{"compound": "amorphous InGaZnO4", "system": "Zn atom (neighbours O at 1.95, 1.97, 2.11 and 2.14 Å; nearest metal Zn at 2.74 Å; 2.6 Å from the defect) at an O vacancy (charge +1; the missing O was bonded to 1 Ga and 2 Zn; nearest metals Zn at 1.8 Å, Zn at 2.6 Å, Ga at 3.5 Å, Zn at 3.6 Å and Zn at 3.6 Å)", "method": "DFT (r2SCAN)", "remark": "not checked against measurements; a learned potential made the glass; it may ionize in a larger cell; the isotropic part lacks core polarization; this form is never the stable one in HSE06", "isotropic ⁶⁷Zn hyperfine coupling [MHz]": 80.0, "principal ⁶⁷Zn hyperfine value (smallest in size) [MHz]": 71.0, "principal ⁶⁷Zn hyperfine value (middle in size) [MHz]": 78.0, "principal ⁶⁷Zn hyperfine value (largest in size) [MHz]": 91.0}
{"compound": "non-crystalline Ga-Zn oxide of metal composition Ga:Zn = 1:5", "system": "Zn atom (neighbours O at 1.93, 1.95, 1.96 and 2.00 Å; nearest metal Ga at 2.96 Å; 2.84 Å from the defect) at an O vacancy (charge +1; the missing O was bonded to 1 Ga and 2 Zn; nearest metals Ga at 1.8 Å, Zn at 1.9 Å, Zn at 2.6 Å, Zn at 2.8 Å and Zn at 2.9 Å)", "method": "HSE06 on r2SCAN geometries", "remark": "not checked against measurements; a learned potential made the glass; the isotropic part lacks core polarization; this form is never the stable one in HSE06", "isotropic ⁶⁷Zn hyperfine coupling [MHz]": -8.1, "principal ⁶⁷Zn hyperfine value (smallest in size) [MHz]": -7.5, "principal ⁶⁷Zn hyperfine value (middle in size) [MHz]": -8.3, "principal ⁶⁷Zn hyperfine value (largest in size) [MHz]": -8.5}
{"compound": "amorphous In-Zn oxide (In:Zn = 1:3)", "system": "Zn atom (neighbours O at 1.95, 1.98 and 2.04 Å; nearest metal Zn at 2.81 Å; 1.84 Å from the defect) with the most spin in its sphere at an O vacancy (charge +1; the missing O was bonded to 2 In and 2 Zn; nearest metals Zn at 1.8 Å, In at 2.1 Å, Zn at 2.2 Å, In at 2.9 Å and Zn at 3.0 Å)", "method": "HSE06 on r2SCAN geometries", "remark": "not checked against measurements; a learned potential made the glass; it may ionize in a larger cell; the isotropic part lacks core polarization; this form is never the stable one in HSE06", "isotropic ⁶⁷Zn hyperfine coupling [MHz]": 296, "principal ⁶⁷Zn hyperfine value (smallest in size) [MHz]": 287, "principal ⁶⁷Zn hyperfine value (middle in size) [MHz]": 288, "principal ⁶⁷Zn hyperfine value (largest in size) [MHz]": 313}
{"compound": "non-crystalline Ga-Zn oxide of metal composition Ga:Zn = 1:1", "system": "Zn atom (neighbours O at 1.85, 1.97 and 1.97 Å; nearest metal Ga at 2.71 Å; 2.04 Å from the defect) at an O vacancy (charge +1; the missing O was bonded to 1 Ga and 2 Zn; nearest metals Ga at 1.7 Å, Zn at 2.0 Å, Zn at 2.1 Å, Zn at 2.9 Å and Zn at 3.8 Å)", "method": "HSE06 on r2SCAN geometries", "remark": "not checked against measurements; a learned potential made the glass; the isotropic part lacks core polarization; this form is never the stable one in HSE06", "isotropic ⁶⁷Zn hyperfine coupling [MHz]": 29.9, "principal ⁶⁷Zn hyperfine value (smallest in size) [MHz]": 25.0, "principal ⁶⁷Zn hyperfine value (middle in size) [MHz]": 27.2, "principal ⁶⁷Zn hyperfine value (largest in size) [MHz]": 37.4}
{"compound": "In-Ga-Zn oxide (amorphous, 1:1:2 metal atomic ratio)", "system": "Zn atom (neighbours O at 1.89, 1.95 and 1.96 Å; nearest metal Ga at 2.77 Å; 1.9 Å from the defect) at an O vacancy (charge +1; the missing O was bonded to 1 In, 1 Ga and 2 Zn; nearest metals Ga at 1.9 Å, Zn at 1.9 Å, In at 2.1 Å, Zn at 2.4 Å and In at 3.3 Å)", "method": "HSE06 on r2SCAN geometries", "remark": "not checked against measurements; a learned potential made the glass; it may ionize in a larger cell; the isotropic part lacks core polarization; this form is never the stable one in HSE06", "isotropic ⁶⁷Zn hyperfine coupling [MHz]": 49.5, "principal ⁶⁷Zn hyperfine value (smallest in size) [MHz]": 42.4, "principal ⁶⁷Zn hyperfine value (middle in size) [MHz]": 43.8, "principal ⁶⁷Zn hyperfine value (largest in size) [MHz]": 62.2}
{"compound": "In-Ga-Zn oxide (amorphous, 1:3:6 metal atomic ratio)", "system": "Zn atom (neighbours O at 1.89, 1.96 and 1.97 Å; nearest metal Zn at 2.58 Å; 1.96 Å from the defect) at an O vacancy holding one H (charge 0; as H on metal; the missing O was bonded to 4 Zn; nearest metals Zn at 2.0 Å, Zn at 2.0 Å, Zn at 2.0 Å, Zn at 2.2 Å and Zn at 3.2 Å)", "method": "HSE06 on r2SCAN geometries", "remark": "not checked against measurements; a learned potential made the glass; it may ionize in a larger cell; the isotropic part lacks core polarization; this form is never the stable one in HSE06", "isotropic ⁶⁷Zn hyperfine coupling [MHz]": 275, "principal ⁶⁷Zn hyperfine value (smallest in size) [MHz]": 264, "principal ⁶⁷Zn hyperfine value (middle in size) [MHz]": 267, "principal ⁶⁷Zn hyperfine value (largest in size) [MHz]": 295}
{"compound": "non-crystalline Ga-Zn oxide of metal composition Ga:Zn = 1:2", "system": "Zn atom (neighbours O at 1.92, 2.01 and 2.03 Å; H at 1.61 Å; nearest metal Zn at 2.78 Å; 1.61 Å from the defect) at an O vacancy holding one H (charge 0; as H on metal; the missing O was bonded to 1 Ga and 3 Zn; nearest metals Ga at 2.0 Å, Zn at 2.0 Å, Zn at 2.3 Å, Zn at 2.6 Å and Ga at 3.5 Å)", "method": "DFT (r2SCAN)", "remark": "not checked against measurements; a learned potential made the glass; the isotropic part lacks core polarization; this form is never the stable one in HSE06", "isotropic ⁶⁷Zn hyperfine coupling [MHz]": 27.9, "principal ⁶⁷Zn hyperfine value (smallest in size) [MHz]": 26.1, "principal ⁶⁷Zn hyperfine value (middle in size) [MHz]": 26.6, "principal ⁶⁷Zn hyperfine value (largest in size) [MHz]": 31.0}
{"compound": "In-Ga-Zn oxide (amorphous, 1:1:4 metal atomic ratio)", "system": "Zn atom (neighbours O at 1.87, 2.01 and 2.17 Å; H at 1.63 Å; nearest metal Ga at 2.62 Å; 1.37 Å from the defect) at an O vacancy holding one H (charge 0; as H on metal; the missing O was bonded to 2 Ga and 2 Zn; nearest metals Zn at 1.4 Å, Ga at 1.9 Å, Ga at 2.3 Å, Zn at 2.6 Å and Zn at 3.0 Å)", "method": "DFT (r2SCAN)", "remark": "not checked against measurements; a learned potential made the glass; the isotropic part lacks core polarization; this form is never the stable one in HSE06", "isotropic ⁶⁷Zn hyperfine coupling [MHz]": -13.7, "principal ⁶⁷Zn hyperfine value (smallest in size) [MHz]": -10.0, "principal ⁶⁷Zn hyperfine value (middle in size) [MHz]": -12.5, "principal ⁶⁷Zn hyperfine value (largest in size) [MHz]": -18.6}